Compound, Case, Functional, Remark, Segregation energy from substitutional solution in bulk ruthenium (negative when the solute is bound) [eV]
Ni at the (11-21)[1-100] symmetric tilt grain boundary in hcp Ru, "substituting for Ru 3.2 Å from the boundary plane, one solute atom per 0.84 nm²", DFT (r2SCAN), this method missed its lab check, -0.11